First-principles data

clean Si(001)-2×1, strained by −3.0% in its plane, neutral C atom on Si's site, simulation cell of area 2.22 nm² by r²SCAN+rVV10 (remark: includes a rearrangement of the surface) → mean length of the C atom's bonds to the host (in the third atomic layer (under a dimer row)) 1.94 Å